DFT results

With DFT-PBEsol, we obtain for CsH2N (Cm) (-1% equibiaxial strain in (100)) an energy difference ΔE with respect to the unstrained lattice of 0.216 meV atom⁻¹ and a mean biaxial stress (tension positive) of -0.193 GPa.